Calculated properties

According to rev-vdW-DF2, Mg2Au2Ga (Fdd2, orthorhombic) (remark: doubtful: it includes the strain energy of another functional's geometry) has an energy relative to the Immm phase of 14.25 meV/atom.
According to PBEsol, Sr2Pd2Ag (P4/mbm, tetragonal) has an energy relative to the Immm phase of 91.46 meV/atom.
At the HSE06 level, AlNb2Mo (Fm-3m) (remark: doubtful: it includes the strain energy of another functional's geometry) shows an energy relative to the Immm phase of 35.54 meV/atom.